{"formula": "Hf₃Sc₄O₁₂", "sg": "No. 2", "xc": "HSE06", "calculated band gap [eV]": 6.0}
{"formula": "Ga₃CuAs₂Se₂", "sg": "No. 115", "xc": "HSE06", "calculated band gap [eV]": 1.0}